First-principles data

crystal & system & functional & remark & result \\
\hline
underdense amorphous InGaZnO4 of density 4.75 g/cm³ & Zn atom (neighbours O at 1.84, 1.86 and 1.89 Å; nearest metal Zn at 2.71 Å; 2.8 Å from the defect) at an O vacancy (charge +2; the missing O was bonded to 1 Ga and 2 Zn; nearest metals Ga at 2.5 Å, Zn at 2.8 Å, Zn at 2.9 Å, In at 3.0 Å and Ga at 3.7 Å) & HSE06 on r²SCAN geometries & such values missed their lab check; a learned potential made the glass & C_Q (e²qQ/h) of ⁶⁷Zn 58.3 MHz; quadrupolar asymmetry 0.22 \\
amorphous multicomponent oxide with In, Ga and Zn cations in a mole ratio of 3:1:2 & Zn atom (bonded to 5 O; to 4 O without the defect; 2.54 Å from the defect) at interstitial H (charge +1; as a hydroxyl; nearest metals In at 2.5 Å, Zn at 2.5 Å, Zn at 2.5 Å, Ga at 2.7 Å and Ga at 3.0 Å) & HSE06 on r²SCAN geometries & such values missed their lab check; a learned potential made the glass & C_Q (e²qQ/h) of ⁶⁷Zn -10.8 MHz \\
amorphous In-Zn oxide (In:Zn = 1:1) & Zn atom (bonded to 4 O; 3.08 Å from the defect) at an O vacancy holding two H (charge +2; as one H on metal and a hydroxyl; the missing O was bonded to 2 In and 1 Zn; nearest metals Zn at 1.9 Å, In at 2.0 Å, In at 2.3 Å, In at 3.2 Å and In at 3.4 Å) & HSE06 on r²SCAN geometries & such values missed their lab check; a learned potential made the glass & C_Q (e²qQ/h) of ⁶⁷Zn -22.5 MHz \\
amorphous In-Ga-Zn oxide (In:Ga:Zn = 2:2:1) & Zn atom (bonded to 4 O at 1.91 to 1.96 Å), defect-free, quenched sample 6 & HSE06 on r²SCAN geometries & such values missed their lab check; a learned potential made the glass; the sign means little, as η is near 1 & C_Q (e²qQ/h) of ⁶⁷Zn 6.2 MHz \\